According to rev-vdW-DF2, fluorine adatom on fluorine-precovered iridium (211) (12.8 × 10¹⁴ preadsorbed atoms/cm²) (1.09 nm² cell) has a shortest interfacial F–Ir bond, adsorbate F to surface Ir of 1.91 Å.